With r2SCAN, we obtain for a complex of magnesium incorporated on the indium sublattice and a phosphorus-on-indium antisite defect in indium phosphide InP (charge +1, Cs symmetry, local vibrational mode: the 11th highest of 12 found about its light atoms, in a phonon gap) (remark: further local modes may be missing) a tilt of the defect P atom's oscillation direction away from ⟨100⟩ of 18 degrees.